Calculated properties

[PBEsol] Sc2FeSn4Ge2 (space group I4/mmm): volume = 20.8 Å³ per atom
[r²SCAN-L] Co₆Mg₃Al₂Si (space group Immm): density of states within about 0.4 eV of the Fermi level = 0.508 states/eV per atom
[CHGNet 0.3.0 (machine-learned potential)] TiO2(B) (space group C2/m), +0.5% uniaxial strain along [100]: energy relative to the unstrained cell = 0.156 meV/atom, uniaxial stress, positive in tension = 0.795 GPa
[HSE06] NpAl₃ (space group Pm3̄m), ε_[110] = +3%, uniaxial (remark: not the ground state): calculated band gap = 0.00 eV
[N12] Ga₃AlBSb₅ (space group R3m): volume = 26.4 Å³ per atom
[r2SCAN] Rh₃Pt₄ (space group Immm), ε_[001] = -2.4%, uniaxial: longest distance from Rh to its first shell of neighbours = 2.761 Å, mean transverse strain = 0.771 %
[WC] Ba₂Pd₄AuSb₃ (space group P4̄m2): density of states within about 0.2 eV of the Fermi level = 0.505 states/eV per atom
[r²SCAN+D3(BJ)] KIrS2 (space group P-3m1): lowest optical phonon at the zone centre (negative if imaginary) = 107.5 cm⁻¹, mean electronic relative permittivity = 7.694, long-wavelength refractive index (mean over directions) = 2.774
[PET-OMat-S (machine-learned potential)] Nb₃CrAl₂B₂ (space group P3m1): lowest optical phonon at the zone centre (negative if imaginary) = 87.52 cm⁻¹
[HSE06] Cu₄ScInAl₂S₄Se₄ (space group C2), under biaxial strain of -2% in the (100) plane: calculated smallest direct gap = 2.029 eV
[r²SCAN-L] Al₂BN₂P (space group P3m1): energy of formation = -0.80 eV per atom
[GAM] Al₄NP₂As (space group Pm): energy of formation = 0.08 eV per atom
[r2SCAN] Li₂GeO₃ (lithium metagermanate) (space group Cc): mean distance from the Li site to its first shell of neighbours = 1.920 Å
[OFR2] TaSnSi₆C₄Ge₄ (space group Amm2): calculated band gap = 0.00 eV
[r2SCAN] Ni₃C (nickel carbide) (space group P6₃22), under biaxial strain of +0.75% in the (101̄0) plane: lattice constant c = 4.311 Å, density = 8.121 g/cm³, mean distance to the nearest neighbour = 1.872 Å, shortest distance from C to its first shell of neighbours = 1.872 Å, longest distance from C to its first shell of neighbours = 1.879 Å, strain normal to the (10-10) plane = -0.838 % [experiment: unstrained Ni3C (R-3c): density 7.88 g/cm³ (X-ray)]
[HSE06] Y₃RuTl₃Ge₂ (space group P6̄2m): density of states within about 0.2 eV of the Fermi level = 0.216 states/eV per atom
[SevenNet-0 (machine-learned potential)] ZrNi₂Ge (space group P6₃/mmc): energy of formation = -0.64 eV per atom
[EAM (force field)] CoNi (space group Pmma): volume = 11.0 Å³ per atom
[r²SCAN0] Rb₂SiH₆ (space group Fm3̄m): calculated smallest direct gap = 4.578 eV
[HSE06] Ti₂TaS₆ (space group C2/m): density of states within about 0.2 eV of the Fermi level = 0.287 states/eV per atom
[AM05] PdNiF6 (space group R-3), spins up-up-down-down: largest spin moment on one atom = 1.495 μB, energy relative to the parallel start = 13.10 meV per Ni atom
[MS-B86bl] ScTa₄Fe₅ (space group P4/mmm): energy of formation = -0.20 eV per atom
[r2SCAN] Cd₅Zn₂S₆Se (space group R3m), ε_[0001] = -1%, uniaxial: volume = 24.1 Å³ per atom
[PBEsol] Zr₂PtNi (space group Amm2): density of states within about 0.2 eV of the Fermi level = 0.622 states/eV per atom, mean Fermi velocity = 3.476 10⁵ m/s